Simulation summary

[DFT (r2SCAN)] Ba2NdGaO5 (No. 4): high-frequency relative permittivity = 3.81, frequency of the lowest-lying optic mode at the zone centre = 48 cm^-1, highest Γ-point phonon frequency including LO–TO splitting = 699 cm^-1, mean polar phonon frequency = 94 cm^-1
[DFT (r2SCAN)] Na2CuP (No. 63): high-frequency relative permittivity = 8.92
[DFT (r2SCAN)] calcium tantalum oxynitride (No. 19): high-frequency relative permittivity = 6.28
[DFT (r2SCAN)] NaYTiO4 (Pnma): high-frequency relative permittivity = 4.44, frequency of the lowest-lying optic mode at the zone centre = -207 cm^-1, highest Γ-point phonon frequency including LO–TO splitting = 730 cm^-1
[DFT (r2SCAN)] Na2Li(NO3)3 (Cc): high-frequency relative permittivity = 2.30, frequency of the lowest-lying optical mode = 54 cm^-1, highest Γ-point phonon frequency including LO–TO splitting = 1497 cm^-1, reciprocal effective permittivity for polarons (1/ε∞ − 1/ε0) = 0.283
[DFT (r2SCAN)] SrCaZr2O6 (Pmn21): high-frequency relative permittivity = 4.26, frequency of the lowest-lying optic mode at the zone centre = 100 cm^-1, highest Γ-point phonon frequency including LO–TO splitting = 779 cm^-1, mean polar phonon frequency = 164 cm^-1
[DFT (r2SCAN)] RbNaBr2 (No. 227): high-frequency relative permittivity = 2.62
[DFT (r2SCAN)] beta-sodium disulfide (No. 194): high-frequency relative permittivity = 3.73, frequency of the lowest-lying optical mode = 67 cm^-1, highest Γ-point phonon frequency including LO–TO splitting = 450 cm^-1, Na vibrational wavenumber (in phase with its own images) = 171 cm^-1
[DFT (r2SCAN)] B2SO6 (No. 72): high-frequency relative permittivity = 2.74
[DFT (r2SCAN)] CsHfF5 (No. 83): high-frequency relative permittivity = 2.07
[DFT (r2SCAN)] Ra2SrCl6 (No. 164): high-frequency relative permittivity = 2.77
[DFT (r2SCAN)] ScAl2BC2O2 (No. 164): high-frequency relative permittivity = 4.63, frequency of the lowest-lying optical mode = 128 cm^-1, highest Γ-point phonon frequency including LO–TO splitting = 1670 cm^-1, maximum refractive index n over all polarization directions = 2.21, maximum principal-axis Born charge Z* for Sc = 4.21 e
[DFT (r2SCAN)] Na2Sr2Ti4VSi2O16(PO4) (C2): high-frequency relative permittivity = 4.09, frequency of the lowest-lying optic mode at the zone centre = 52 cm^-1, highest Γ-point phonon frequency including LO–TO splitting = 1072 cm^-1, mean polar phonon frequency = 112 cm^-1
[DFT (r2SCAN)] SrCd(SeCN)4 (No. 2): high-frequency relative permittivity = 3.48, frequency of the lowest-lying optic mode at the zone centre = 26 cm^-1, highest Γ-point phonon frequency including LO–TO splitting = 2187 cm^-1
[DFT (r2SCAN)] AgLuTe2 (No. 113): high-frequency relative permittivity = 9.76, frequency of the lowest-lying optic mode at the zone centre = 36 cm^-1, maximum vibrational wavenumber = 159 cm^-1
[DFT (r2SCAN)] Cs2PoS2 (No. 71): high-frequency relative permittivity = 5.64, frequency of the lowest-lying optic mode at the zone centre = 36 cm^-1, highest Γ-point phonon frequency including LO–TO splitting = 252 cm^-1, mean polar phonon frequency = 45 cm^-1